When NaSb2Te2 (Immm) is calculated with r2SCAN+rVV10, the shear modulus is 21 GPa and the modulus of elasticity is 54 GPa.

We ran r²SCAN on trigonal Tl2WO6 (P321, no. 150) and found that its shear modulus is 27 GPa and its modulus of elasticity is 75 GPa.

When cubic Zr2Co3Sn2 (Pn-3m, no. 224) is calculated with r²SCAN, the shear modulus is 76 GPa and the modulus of elasticity is 193 GPa.

We ran r²SCAN on MgCu4Sn (F-43m) and found that its shear modulus is 65 GPa and its modulus of elasticity is 164 GPa.

We ran r²SCAN on orthorhombic TbNiGe (Pnma, no. 62) and found that its shear modulus is 61 GPa and its modulus of elasticity is 155 GPa.

When BaMgSbCl (R-3m) is calculated with r2SCAN+rVV10, the shear modulus is 21 GPa and the modulus of elasticity is 53 GPa.

We ran r²SCAN on Cs2S2 (Immm) and found that its shear modulus is 4 GPa and its modulus of elasticity is 10 GPa.

We ran r²SCAN on tetragonal Cr3Si4 (I4/mmm, no. 139) and found that its shear modulus is 168 GPa and its modulus of elasticity is 402 GPa.

When triclinic Ba4Mn4MoO3(PO4)(P2O7)3 (P1, no. 1) is calculated with r2SCAN+U, the shear modulus is 26 GPa and the modulus of elasticity is 69 GPa.

We ran r²SCAN on tetragonal TiPd5Te (P4/mmm, no. 123) and found that its shear modulus is 39 GPa and its modulus of elasticity is 107 GPa.

We ran r²SCAN on PdTi2O6 (P42/mnm) and found that its shear modulus is 98 GPa and its modulus of elasticity is 258 GPa.

When trigonal AlGeTe (P3m1, no. 156) is calculated with r2SCAN+rVV10, the shear modulus is 24 GPa and the modulus of elasticity is 60 GPa.

When B2 MgTl is calculated with r²SCAN, the shear modulus is 5 GPa and the modulus of elasticity is 15 GPa.

We ran r²SCAN on triclinic Mo7Se8 (P-1, no. 2) and found that its shear modulus is 35 GPa and its modulus of elasticity is 86 GPa.

When trigonal KLi3Nb4O8 (P-3m1, no. 164) is calculated with r²SCAN, the shear modulus is 106 GPa and the modulus of elasticity is 261 GPa.

When tetragonal MgFe17Zn8 (P4/m, no. 83) is calculated with r²SCAN, the shear modulus is 49 GPa and the modulus of elasticity is 131 GPa.

When cubic Na4Pd7Ga6 (Im-3m, no. 229) is calculated with r²SCAN, the shear modulus is 33 GPa and the modulus of elasticity is 87 GPa.

We ran r²SCAN on NaMg3Ga3Te8 (P-4) and found that its shear modulus is 12 GPa and its modulus of elasticity is 33 GPa.

When rhombohedral Ni3Al2Si3 (R3m, no. 160) is calculated with r²SCAN, the shear modulus is 97 GPa and the modulus of elasticity is 243 GPa.

We ran r2SCAN+U on HgMnGe2Te2O12 (P-3) and found that its shear modulus is 46 GPa and its modulus of elasticity is 124 GPa.

When orthorhombic Ba2Bi2O5 (Pbam, no. 55) is calculated with r2SCAN+U, the shear modulus is 35 GPa and the modulus of elasticity is 89 GPa.

We ran r2SCAN+rVV10 on tetragonal CsPd4Ga3 (P4/mmm, no. 123) and found that its shear modulus is 24 GPa and its modulus of elasticity is 61 GPa.

We ran r²SCAN on orthorhombic CdTi2O5 (Cmcm, no. 63) and found that its shear modulus is 52 GPa and its modulus of elasticity is 142 GPa.

We ran r²SCAN on monoclinic Cs2PbHf2O6 (P2_1/c, no. 14) and found that its shear modulus is 28 GPa and its modulus of elasticity is 74 GPa.